| Crystal | System | Method | Remark | Magnitude of the static lattice energy (vibrations neglected) [kJ/mol] | Molar enthalpy of sublimation at T = 298 K, taken as the electronic sublimation energy minus 2RT [kJ/mol] | van der Waals (D4) contribution to the static-lattice sublimation energy [kJ/mol] |
|---|---|---|---|---|---|---|
| sublimation Al2(C3H7S)6(s) → Al2(C3H7S)6(g) (C3H7S has SMILES CC(C)[S-]) | molecular crystal, space group P-1, 1 formula unit per primitive cell, an ordered model of a disordered crystal | r²SCAN-D4//rev-vdW-DF2 | the same calculation in rev-vdW-DF2 missed its lab check on differences between like compounds | 146.9 | 141.9 | 95.6 |
| the sublimation Rh2(C8H10F3N2)4(s) → Rh2(C8H10F3N2)4(g) (C8H10F3N2 has SMILES CC(C)(C)c1cc(C(F)(F)F)[n-]n1) | molecular crystal, space group I41/a, 2 formula units per primitive cell, an ordered model of a disordered crystal | r²SCAN-D4//rev-vdW-DF2 | the same calculation in rev-vdW-DF2 missed its lab check on differences between like compounds | 165.9 | 160.9 | 117.2 |